DFT results

CuInSb (P3m1) / MS2 (remark: doubtful: it includes the strain energy of another functional's geometry) / formation energy per atom 0.09 eV/atom